Simulation summary

According to SCAN, an ultrathin sheet of HfSnSe<sub>2</sub>S<sub>2</sub> (remark: doubtful: it includes the strain energy of another functional's geometry) has an energy of mixing from HfSnSe4 and HfSnS4 as such sheets of 4.388 meV/atom.